First-principles data

| Compound | Symmetry | Case | Theory | Calculated bandgap [eV] | lab value |
|---|---|---|---|---|---|
| ordered Si$_{0.5}$Ge$_{0.5}$(0001) slab | P6$_3$/mmc, no. 194 | film thickness: 19.3 Å, termination: H | optB88-vdW | 0.9 | Si0.5Ge0.5 (alloy, amorphous): optical gap 1.43 eV (film, hydrogenated a-Si,Ge:H, about 50 at.% Ge, magnetron sputtered, Tauc plot) |
| CoTiO3 | R-3 | - | DFT (r2SCAN) | 0.7 | band gap 2.25 eV |
| wurtzite SnC(11-20) slab | - | film thickness: 5.3 Å, termination: H | HSE06@PBE | 3.8 | - |
| corundum-type In$_2$O$_3$ | R-3c, no. 167 | - | DFT (PBE) | 1.0 | band gap 3.0 eV (corundum type, approximate) |
| 1T-SnSe$_2$ | - | nanosheet, 4L | LDA (VWN) | 0.4 | SnSe2 (P-3m1): band gap 1.0 eV (n-type) |
| MgHg$_2$Te$_3$(1 0 0) slab | I-4m2, no. 119 | thickness t = 9.2 Å | HSE06@PBE | 1.7 | - |
| ordered Ta$_{0.25}$Nb$_{0.75}$Ru | - | thin film exposing the (010) face, roughly 12 angstroms thick, using the ordered phase's crystallographic axes, outermost niobium atoms replaced by vanadium | DFT (r2SCAN) | 0.0 | - |
| AgPdZn2 | P2/m | - | DFT (PBEsol) | 0.0 | - |